Calculated properties

## NbTcSi in P-62m
DFT (r2SCAN) results
ωp: 2.75 eV
√⟨v_F²⟩: 2.27 ×10⁵ m/s
interconnect figure of merit ρλ: 16.8 ×10⁻¹⁶ Ω m²
minimum plasma energy ħω_p: 2.21 eV
ħω_p (max): 3.60 eV
electrical resistivity times electron mean free path (ρ·λ) for transport along the best axis: 12.0 ×10⁻¹⁶ Ω m²